DFT results

HSE06 hybrid DFT predicts that a zinc substitutional on silver in Au4Ag (I4/m) (16.7% Zn doping) has a density of electronic states g(E) within roughly 0.4 eV on either side of the Fermi level of 0.227 states/eV per atom.
HSE06 hybrid DFT predicts that Sn2SSe2Te (Imm2) has a density of electronic states g(E) within roughly 0.4 eV on either side of the Fermi level of 0.075 states/eV per atom.